Simulation summary

## La2PtAl6Si4 in R-3m
mBEEF results
theoretical E_g: 0.00 eV

## YInV2O8 in I-4m2, (100) face, 3.5 Å thick film
r2SCAN+D3(BJ)-ATM results
theoretical E_g: 2.74 eV

## InGaPSb in P3m1, point defect As(Sb), substituted fraction x = 1/9
DFT-HSE06 results
energy of substitution: -0.38 eV

## HfTiMoNi in P4mm, (110) surface, 4.5 Å film
PET-OMat-S (machine-learned potential) results
surface formation energy: 1.90 J/m^2

## cinnabar-type HgO, point defect Ge(Hg), substituted fraction x = 1/12
DFT-HSE06 results
theoretical largest spacing between adjacent energy levels near the Fermi level: 0.817 eV
theoretical HOMO-LUMO energy gap ΔE_HL: 0.000 eV
lab value: undoped HgO (Pnma): band gap 2.2 eV

## CsRbLi4Sb2 in Pmm2, neutral Rb interstitial, 32-atom cell
DFT-HSE06 results
remark: doubtful: the k-mesh, or the interpolation on it, may be too coarse
theoretical largest spacing between adjacent energy levels near the Fermi level: 0.952 eV
net spin magnetic moment per cell: 1 μB
maximum local spin moment: 0.032 μB

## RhPdAs in P4/nmm, (100) face, 5.8 Å thick film
r2SCAN+D3(BJ)-ATM results
theoretical E_g: 0.00 eV

## InGa3AlP5 in Imm2
DFT-r2SCAN results
K_0: 84 GPa

## TiVIn in I4mm
DFT-r2SCAN results
magnetic moment per atom: 0.60 Bohr magnetons per atom

## SrIrZnO5 in C2/c, point defect Cu(Zn), substituted fraction x = 1/4
DFT-r2SCAN results
energy of substitution: 1.93 eV

## wurtzite-stannite Cu2ZnGeS4 in Pmn21, Ca substituting for Cu, 1 in 8
DFT-r2SCAN results
energy of substitution: -1.60 eV

## SrLuF5 in C2/c
DFT-PBEsol results
ΔE_f: -4.03 eV per atom

## Pd5Ag3 in Cmmm
DFT-HSE06 results
theoretical E_g: 0.00 eV

## VSe2N3Cl2 in P-1
r2SCAN+D3(BJ) results
density: 3.476 g/cc
⟨d_NN⟩: 1.884 angstrom
unit-cell parameter a: 5.689 angstrom
unit cell dimension b: 7.084 angstrom
cell length c: 7.873 angstrom
average nearest-neighbor distance around Se (CN = 2): 1.749 angstrom

## Ti5Ge3 in P-31m, point defect In(Ge), substituted fraction x = 1/18
PET-OMAD-S (machine-learned potential) results
energy of substitution: 2.02 eV

## Pb6SeS3Te2 in C2
PET-OMAD-S (machine-learned potential) results
ΔE_f: -0.46 eV per atom

## HfTa3C2As2 in P3m1, point defect Pb(As) (next to 3 Hf and 3 Ta), substituted fraction x = 1/8
PET-OMat-S (machine-learned potential) results
energy of substitution: 2.68 eV

## BaCaCdAsBi in Cmc2_1, (100) face, 9.1 Å thick film
DFT-r2SCAN results
surface formation energy: 0.67 J/m^2

## MnGaAl in Amm2
DFT-PBEsol results
average volume per atom: 15.4 Å^3/atom

## Ti5ZnGa2 in I4/mmm, (100) face, 7.9 Å thick film
DFT-PBEsol results
electronic DOS in a window of about ±0.2 eV centered on the Fermi energy: 1.199 states/eV per atom

## Au3Ag6In2, (001) film, about 10 Å thick (on the ordered crystal's own axes), with Bi for the outermost Ag
LDA (VWN) results
remark: doubtful
electronic DOS in a window of about ±0.2 eV centered on the Fermi energy: 0.298 states/eV per atom

## Mn3Pt in Pm-3m
DFT-r2SCAN results
magnetic moment per atom: 2.36 Bohr magnetons per atom

## Sr3TiFe2O9 in P-3m1, point defect V(Sr)⁰ (site 1 of 2), 45 atoms per supercell, pure elements as reference
DFT-HSE06 results
remark: doubtful: it includes the strain energy of another functional's geometry
defect formation enthalpy ΔH_f: 9.81 eV

## SnAt2 in P63mc, sheet, 3 layers
DFT (LDA) results
E_vac − E_VBM: 5.67 eV